At the PET-MAD-S 1.6 (machine-learned potential) level, trigonal Al2As3Ga [P31m, No. 157] shows a wavenumber of the lowest-lying optical phonon at the Brillouin zone centre (negative if imaginary) of 71.65 cm⁻¹, an isotropic average of the lattice thermal conductivity tensor at 300 K of 38.72 W/(m K), a κph(300 K) perpendicular to the c axis of 39.82 W/(m K), a lattice thermal conductivity κL along c at 300 K of 36.52 W/(m K) and an isotropic average of the lattice thermal conductivity tensor at 300 K in the absence of isotopic disorder of 39.37 W/(m K).
According to HSE06 hybrid DFT, hexagonal LuP2Ta [P6_3/mmc, No. 194] has a second-order elastic constant C33 of 241.5 GPa, a second-order elastic constant C44 of 113.1 GPa, a VRH Poisson's ratio of 0.245, a polycrystalline longitudinal elastic wave velocity vl of 5.219 km s⁻¹, a transverse elastic wave velocity in the polycrystal of 3.034 km s⁻¹ and an elastic Debye temperature θD of 383.1 K.
According to rev-vdW-DF2, rhombohedral AlTe [R3m, No. 160] (under an applied pressure of 4 GPa) has a volume of 28.0 Å³/atom.
According to GGA-PBEsol, cubic AgInZr [F-43m, No. 216] has a theoretical energy band gap of 0.00 eV.
At the HISS level, monoclinic AuCuGa2Se3Te [Cm, No. 8] shows a volume of 24.2 Å³/atom.
According to r2SCAN meta-GGA, rhombohedral BrCsIK [R3m, No. 160] has an ε(0) of 5.2.
According to r2SCAN meta-GGA, CsNa2Au3 [P4/mmm] has a volume of 26.3 Å³/atom.
At the PET-OMat-S (machine-learned potential) level, tetragonal LaRu2Si2Y [P4mm, No. 99] shows a formation energy per atom of -0.80 eV atom⁻¹.
At the HSE06 hybrid DFT level, cubic AlIrMgRu [F-43m, No. 216] shows a theoretical energy band gap of 0.00 eV.
At the r2SCAN+D3(BJ)-ATM level, monoclinic Cd8S6SeTe [Pm, No. 6] shows a formation energy per atom of -0.79 eV atom⁻¹.
At the HSE06 hybrid DFT level, orthorhombic Ag2FeS4Sn [Fmm2, No. 42] shows a theoretical energy band gap of 1.75 eV.
According to GGA-PBEsol, Si4GeSn3 [P-43m] has a wavenumber of the lowest-lying optical phonon at the Brillouin zone centre (negative if imaginary) of 65.42 cm⁻¹.